Computed values

PET-OMat-S (machine-learned potential) run on CsCl-type InRh in Pm3̄m finished: B0 = 143 GPa
SevenNet-l3i5 (machine-learned potential) run on hafnium molybdenum nitride (HfMo₂N₃) in P6₃/mmc finished: B0 = 184 GPa
DFT-PBE run on HfWSiC in Pmmm finished: B0 = 175 GPa
SevenNet-l3i5+D3(BJ) (machine-learned potential) run on SnSiS₄ in P4̄m2 finished: B0 = 26 GPa
PBE+D3(BJ) run on WMoS₂Te₂ in P6̄m2 finished: B0 = 58 GPa
SevenNet-0 (machine-learned potential) run on iridium cobalt nickel silicide (IrCoNi₂Si₄) in Pm finished: B0 = 175 GPa
PBE+D3 run on sodium lanthanum bismuth iodide (NaLaBiI) in P4/mmm finished: B0 = 35 GPa
DFT-PBE run on zinc germanium arsenide in R3m finished: B0 = 57 GPa